{"compound": "SnTiO4", "space_group": "Cmmm, No. 65", "method": "r2SCAN+U", "D_calc [g/cm³]": 5.66, "energy relative to competing phases [meV atom⁻¹]": 20}
{"compound": "Y6Se2S", "space_group": "P21/c", "system": "(10-4) surface", "method": "r²SCAN", "electron work function [eV]": 3.13}
{"compound": "RuGdCa2O6", "space_group": "P21/c, No. 14", "method": "r²SCAN", "bulk modulus K [GPa]": 149}
{"compound": "YMoN2", "space_group": "Pnma", "system": "(111) surface", "method": "r²SCAN", "electron work function [eV]": 3.44}
{"compound": "Cd2NaBO4", "space_group": "I-42m, No. 121", "method": "HSE", "average volume per atom [A^3/atom]": 12.3}
{"compound": "Zn8Ni4Ce", "space_group": "I4/mmm, No. 139", "method": "r²SCAN", "formation energy per atom [eV/atom]": -0.27}
{"compound": "Ba3Ca2Si2N6", "space_group": "C2/c", "method": "r²SCAN", "magnetic moment [Bohr magnetons per atom]": 0.00}
{"compound": "ScGd3O6", "space_group": "Cmc21, No. 36", "system": "(110)-oriented surface", "method": "r2SCAN+rVV10", "surface energy γ [J/m2]": 1.18}
{"compound": "Nb2LiO5", "space_group": "P21/c, No. 14", "method": "HSE06, on the structure from r2SCANh", "high-frequency dielectric constant (HSE06)": 7.04}
{"compound": "Tl4Ca3O9", "space_group": "Cm", "method": "r2SCAN0", "static εr": 21.9}
{"compound": "Ga3Y", "space_group": "P63/mmc, No. 194", "system": "(10-11)-oriented surface", "method": "r²SCAN", "remark": "perhaps lowered by a distortion", "surface energy γ [J/m2]": 1.08}
{"compound": "MgZr2Ga2", "space_group": "P4/mbm", "system": "(201) surface", "method": "r²SCAN", "electron work function [eV]": 4.23}